Computed values

We ran HSE06 on Zn on Si's site in 4H-SiC [P63mc] (4H polytype, charge -1, spin 1/2, on the hexagonal site of Si, about Cs symmetry, nucleus: Si with 4 C at 1.85 to 1.89 Å, 1.85 Å from the atom with the most spin) (remark: the isotropic part lacks core polarization) and found that its smallest-magnitude principal value of the ²⁹Si hyperfine tensor is 23.0 MHz, its intermediate-magnitude principal value of the ²⁹Si hyperfine tensor is 23.4 MHz and its ²⁹Si A-tensor eigenvalue of greatest magnitude is 24.2 MHz.